Computed values

With rev-vdW-DF2, we obtain for Al(CH2CHCH2)(N(CH3)2) adsorbate on the Al/Rh-terminated (110) surface of RhAl (remark: this method missed its lab check) a ΔE_form (ref. Al(s), CH4(g), NH3(g), H2(g)) of 2.33 eV. With r2SCAN+rVV10, we obtain for the etch step (*O)2Si(OH)2 + H3PO4(g) → (*O)Si(OH)2(OPO(OH)2) + *OH (H3PO4 breaking the Si-O back bond; once the site has reacted with 1 H2O) on a-SiO2 (4.1 OH/nm²) (Si center with Si-O distances of 1.61, 1.63, 1.63 and 1.63 Å before reaction, 1.63 Å bond cleaved, 1.45 nm² simulation cell) (remark: one patch of a glass that a learned potential made; one site of one small amorphous model; the surface is metastable, as it has a lower form; charges from the smooth valence density) an atoms-in-molecules charge on the reacting silicon atom in the transition structure of 3.25 e and an atoms-in-molecules charge on the reacting hydrogen atom in the transition structure of 0.68 e. With HSE06 on r2SCAN geometries, we obtain for an O atom (bonded to 2 Ga and 1 Zn; 3.17 Å from the defect) at an O vacancy (charge +2; the missing O was bonded to 3 Ga; nearest metals Ga at 2.5 Å, Ga at 2.7 Å, Ga at 3.3 Å, Zn at 3.3 Å and Zn at 3.4 Å) in amorphous phase of In-Ga-Zn-O with 1:2:1 cation stoichiometry (remark: such values missed their lab check; a learned potential made the glass; includes a lasting rearrangement of the glass) a ¹⁷O C_Q of 4.38 MHz. Calculations on an additional molybdenum atom in the amorphous GeO2 matrix (charge state 0, averaged over the lowest-energy site in each cell) with r2SCAN (remark: not checked against measurements; a learned potential made the glass) yield a dissolution energy relative to bulk Mo of 0.23 eV and a solution energy relative to an isolated Mo atom of -5.39 eV. With PBE0-D3(BJ)/SMD//B3LYP-D4 with 12 explicit outer waters, we obtain for the aqueous equilibrium [Zr(C2H3O2)(OH)3(H2O)2] + C2H4O2 ⇌ [Zr(C2H3O2)2(OH)2(H2O)] + 2 H2O (ligand, in any protonation state: acetate) (remark: not checked against measurements, and ωB97M-V/SMD's mean absolute error on binding constants is 1.8 log units) a common logarithm of the reaction equilibrium constant at 25 °C of 1.6. With r2SCAN, we obtain for a Ga atom (with a share of the trapped electrons; neighbours O at 1.89, 1.90 and 1.91 Å; nearest metal Zn at 2.56 Å; 1.7 Å from the defect) at an O vacancy (charge 0; the missing O was bonded to 1 In, 1 Ga and 1 Zn; nearest metals Ga at 1.7 Å, Zn at 1.8 Å, In at 2.4 Å, Zn at 3.2 Å and In at 3.4 Å) in amorphous InGaZnO4 (a-InGaZnO4) (remark: not checked against measurements; a learned potential made the glass; with the core hole its sign may differ) a Ga 1s binding energy shift without final-state effects, relative to the Ga average in the defect-free film of -0.24 eV and a defect-induced initial-state shift in the Ga 1s binding energy of the same atom of 0.21 eV. Calculations on an O atom (bonded to 2 In and 2 Zn; 3.41 Å from the defect) at interstitial H (charge -1; as H on metal; nearest metals Zn at 1.6 Å, Zn at 1.8 Å, Zn at 1.8 Å, Zn at 2.5 Å and Zn at 3.3 Å) in amorphous indium-zinc oxide (1:3 In:Zn) with HSE06 on r2SCAN geometries (remark: such values missed their lab check; a learned potential made the glass; usually not the lowest form at this charge) yield a ¹⁷O C_Q of 1.38 MHz. With rev-vdW-DF2, we obtain for adsorbed NH3 on the (0001) surface of ruthenium (in-plane cell area 1.02 nm²) an electron work function at a surface coverage of 3.9 nm⁻² of 2.96 eV, a mean Bader partial charge summed over each adsorbate, at 3.9 adsorbates per square nanometer of 0.05 e, an electron work function at a surface coverage of 4.9 nm⁻² of 2.73 eV, a mean Bader partial charge summed over each adsorbate, at 4.9 adsorbates per square nanometer of 0.02 e, an electron work function at a surface coverage of 5.9 nm⁻² of 2.57 eV and a mean Bader partial charge summed over each adsorbate, at 5.9 adsorbates per square nanometer of -0.01 e. Calculations on the gas-phase dissociative ionization e⁻ + SiCpCl3 → SiCl3⁺ + Cp + 2 e⁻ with r2SCAN-D4//ωB97X-D3(BJ) (remark: not checked against measurements) yield a thermochemical threshold E_th(0 K) of 10.87 eV. With r2SCAN+rVV10, we obtain for the reaction B(CH3)3(g) → B(CH3)2* + CH3* (dissociative adsorption) at two neighbouring rebonded atoms at a step's foot (bare Si and bare Si) on otherwise hydrogen-covered silicon (001)-(2×1) surface with SB steps in the rebonded configuration (A = 4.73 nm² per surface cell) a d(B–Si) at the TS (bond formed) of 2.12 Å, a d(C–Si) at the TS (bond formed) of 2.29 Å, a d(B–C) at the TS (bond cleaved) of 1.80 Å and a lower-bound estimate of the transition structure's imaginary frequency of 449 cm^-1. Calculations on an O atom (bonded to 1 In and 3 Zn at 1.97 to 2.12 Å) in amorphous phase of In-Ga-Zn-O with 1:3:2 cation stoichiometry (quenched structure 1, no defects) with r2SCAN (remark: such values missed their lab check; a learned potential made the glass) yield a ¹⁷O C_Q of 1.44 MHz and an asymmetry parameter of the nuclear quadrupole interaction of 0.38. With HSE06, we obtain for a nearest-neighbor N_O–N_O pair in monoclinic Ga2O3 (ground-state configuration in each charge state) (remark: not checked against measurements) a relaxation volume at charge +2, Fermi level at the top of the valence band of 6.0 Å^3, a charge-state +2 relaxation volume, Fermi level pinned to the conduction band edge of 20.8 Å^3, a formation energy shift per percent of tensile biaxial (001) strain, q = +2, at E_F = E_V of -48 meV/% and a linear coefficient of E_f(ε) for uniaxial stress in the [100] direction, ε > 0 in tension, charge state +2, ε_F at the VBM of 72 meV/%. With r2SCAN, we obtain for Al substituting for Ni at the (011) twin boundary in MnP-type NiSi (3.01 solute atoms per nm²) a closest Al-Ni approach of 2.48 Å, a closest Al-Si approach of 2.49 Å, a Bader charge on the aluminum solute of 2.05 e and a segregation-induced normal expansion of the grain boundary, relative to the undecorated boundary of 0.22 Å. With HSE06 on r2SCAN+rVV10 geometries, we obtain for polar orthorhombic (Pca21) ZrO2 with Sb on 12.5% of the cation sites and compensating vacancies on 3.12% of the O sites (fully relaxed, one Zr28Sb4O62 SQS, uniform shift-across (SA) switching path through Pbcm, O passing through the cation planes) a computed band gap E_g (at the transition state) of 2.98 eV. With r2SCAN+rVV10, we obtain for the reaction O-[C6H11]* + Ru(EtCp)2 → O-Ru(EtCp)* + [C6H11]EtCp (Ru(EtCp)2 = bis(ethylcyclopentadienyl)ruthenium) at a full inhibitor layer of 3-hexyne (bound by hexyne + H* → C6H11*; 2.5 per nm²) on amorphous HfO2 with 6.7 OH per nm² (1.19 nm² cell) (remark: not checked against measurements; an unconfirmed saddle; one patch of a glass that a learned potential made) a TS energy relative to separated reactants of 2.87 eV and an energy barrier with respect to the adsorbed state of 3.64 eV. Calculations on the aqueous cleavage of the Si-Cl bond of Si(OSiH3)3-Cl (a cluster model of SiO2 with leftover Cl) by F⁻ (associative attack at 1 molar etchant, with 3 more water molecules included explicitly) with B3LYP-D4/C-PCM (remark: this method missed its lab check; rough, as its top isn't a saddle) yield a Gibbs free energy at 25 °C of the upper point relative to the lower point (points taken from the ωB97M-V barrier) of 40.6 kJ mol⁻¹.